DFT results

r2SCAN+rVV10 predicts that monoclinic V2O5 (C2/m) has a formation energy of -2.46 eV per atom. When V2O5 (Pmmn) is measured, the formation enthalpy is -1552 kJ/mol (298 K).